Simulation summary

According to r2SCAN+rVV10, orthorhombic RaI2 (space group Pnma, No. 62) has a formation energy per atom of -2.06 eV atom⁻¹.
At the r²SCAN level, tetragonal Cs3NbO6 (space group P-42m, No. 111) shows a cell volume per atom of 22.0 Å³/atom.